DFT results

compound; space group; system; theory; remark; near-Fermi-level density of states (DOS, window half-width ≈ 0.4 eV) [states/eV per atom]
MoW2NbSe8; Pmm2, No. 25; -3% axial strain in the [001] direction; PBE+D3(BJ); doubtful; 0.278